Calculations on CuMnInSe3 (Cm) with r2SCAN+rVV10 yield a √⟨u²⟩ per Cartesian component for Cu at 0 K of 0.056 Å, a √⟨u²⟩ per Cartesian component for Mn at 0 K of 0.052 Å, a √⟨u²⟩ per Cartesian component for In at 0 K of 0.043 Å and a √⟨u²⟩ per Cartesian component for Se at 0 K of 0.045 Å.
With r2SCAN with HSE06 band edges, we obtain for a Sb_Ge center in Al2Ge2O7 (C2/c) (Δμ at the growth limit of lowest defect ΔH_f) a defect formation energy ΔH_D,q (q = +1, E_F = E_V) of -1.46 eV, a defect formation energy ΔH_D,q (q = 0, E_F = E_V) of 2.28 eV and a defect formation energy ΔH_D,q (q = -1, E_F = E_V) of 6.11 eV.
With r2SCAN with HSE06 band edges, we obtain for a Fe_Hf center in ordered Hf0.875Zr0.125O2 (P-1) (most favourable growth environment for this defect, position 2i, (x, y, z) = (0.33, 0.59, 0.47)) (remark: further charges may be stable) a defect formation energy ΔH_D,q (q = +1, E_F = E_V) of 0.82 eV, a defect formation energy ΔH_D,q (q = 0, E_F = E_V) of 1.98 eV, a defect formation energy ΔH_D,q (q = -1, E_F = E_V) of 3.25 eV and a defect formation energy ΔH_D,q (q = -2, E_F = E_V) of 7.04 eV.
With r2SCAN+rVV10, we obtain for C12H11Br2HgN3O2 (P-1) a principal component of the electric field gradient at the mercury site of -36.1 ×10²¹ V/m², a mercury electric field gradient (EFG) asymmetry parameter of 0.67, a Hg quadrupolar coupling magnitude of 338 MHz and a highest zero-field quadrupole resonance frequency of the Hg nuclei of 181 MHz.
With r2SCAN+rVV10 with HSE06 band edges, we obtain for a ScF3 (100)/BiSe2 (100) heterostructure a valence-band offset (ScF3 minus BiSe2) of -5.18 eV and a conduction-band offset (ScF3 minus BiSe2) of 2.91 eV.
With r2SCAN meta-GGA, we obtain for LaYPdAu (Amm2) a principal component of the electric field gradient at the gold site of 18.6 ×10²¹ V/m² and a gold electric field gradient (EFG) asymmetry parameter of 0.11.
Calculations on silver(III) oxide (Fdd2) with GW (G0W0@r2SCAN) yield a calculated E_g (direct) of 1.24 eV, a bandgap calculated with spin–orbit coupling (SOC) of 1.17 eV and a calculated SOC-corrected minimum direct gap of 1.23 eV.
With r2SCAN meta-GGA, we obtain for MgRhIr2 (Imm2) a principal component of the electric field gradient at the rhodium site of 2.74 ×10²¹ V/m² and a rhodium electric field gradient (EFG) asymmetry parameter of 0.96.
Calculations on BaAg2TiO4 (I222) with r2SCAN meta-GGA yield a √⟨u²⟩ per Cartesian component for Ag at 298 K of 0.130 Å, a √⟨u²⟩ per Cartesian component for Ba at 298 K of 0.111 Å, a √⟨u²⟩ per Cartesian component for Ti at 298 K of 0.093 Å and a √⟨u²⟩ per Cartesian component for O at 298 K of 0.124 Å.
With r2SCAN meta-GGA, we obtain for the 193Ir Mössbauer effect in CaZnIrO5 (C2/c) an iridium quadrupole splitting Δ of 2.28 mm/s, a principal component of the electric field gradient at the iridium site of 14.7 ×10²¹ V/m² and an iridium electric field gradient (EFG) asymmetry parameter of 0.12.
With r2SCAN meta-GGA, we obtain for Ba2Sr7Ca2 (C2/m) a ρλ along the worst axis of 272 ×10⁻¹⁶ Ω m².
Calculations on the 197Au Mössbauer spectrum of Y2RuAu (P4/mmm) with r2SCAN meta-GGA yield a gold quadrupole splitting Δ of 0.69 mm/s, a principal component of the electric field gradient at the gold site of 6.46 ×10²¹ V/m² and a gold electric field gradient (EFG) asymmetry parameter of 0.00.
Calculations on SnV4O12 (C2) (at 300 kelvin) with r2SCAN meta-GGA yield a phonon thermal conductivity along the a axis of 1.4 W/(m K), a lattice thermal conductivity along the b axis of 1.3 W/(m K) and a κ_L along c of 2.1 W/(m K).
With r2SCAN + spin-orbit coupling, we obtain for ScTiFeCo (F-43m) a Fe orbital moment for magnetization along the c axis of 0.018 μ_B, a Co orbital moment for magnetization along the c axis of 0.039 μ_B, a Fe orbital moment for magnetization along the a axis of 0.021 μ_B and a Co orbital moment for magnetization along the a axis of 0.039 μ_B.
Calculations on Mn2FeGe5 (P-4n2) with r2SCAN meta-GGA yield an iron electric field gradient (EFG) asymmetry parameter of 0.50.
Calculations on VAu2 (Cmcm) with r2SCAN0 yield a formation energy per atom of -0.46 eV atom⁻¹.